{"formula": "Ba7Zr(BO3)6", "sg": "R-3", "xc": "r2SCAN", "occupation n_5p per Ba atom": 5.9, "Ba 5p-band center vs. VBM (occupied states) [eV]": -10.51, "occupation n_4d per Zr atom": 1.8, "Zr 4d-band center vs. VBM (occupied states) [eV]": -4.00, "occupation n_2p per B atom": 1.1, "B 2p-band center vs. VBM (occupied states) [eV]": -3.90}
{"formula": "Na4ScIn3S8", "sg": "R-3m", "xc": "HSE06", "calculated bandgap [eV]": 2.61}
{"formula": "CoPd8", "sg": "I4/mmm", "xc": "r2SCAN", "imaginary part of the interband dielectric function at 0.5 eV": 77, "imaginary part of the interband dielectric function at 0.75 eV": 58, "imaginary part of the interband dielectric function at 1 eV": 44, "imaginary part of the interband dielectric function at 1.25 eV": 37, "imaginary part of the interband dielectric function at 1.5 eV": 31, "imaginary part of the interband dielectric function at 2 eV": 21}
{"formula": "Sc5Ta", "sg": "Amm2", "xc": "r2SCAN", "plasma frequency ω_p [eV]": 2.47, "√⟨v_F²⟩ [×10⁵ m/s]": 2.37, "bulk resistivity × electron mean free path [×10⁻¹⁶ Ω m²]": 19.9, "lowest Drude plasma frequency [eV]": 1.86, "maximum plasma energy ħω_p [eV]": 2.85, "resistivity × MFP along the best axis [×10⁻¹⁶ Ω m²]": 15.2}